DFT results

According to r2SCAN, Re$_{\mathrm{Si}}$ in zinc-blende GeSi [F-43m] (ordered structure, -1 charge state) has a rhenium–germanium distance for the 4 closest germanium neighbors of 2.39 Å and a harmonic rhenium–germanium stretch constant for the 4 closest germanium atoms of 12.0 eV/Å².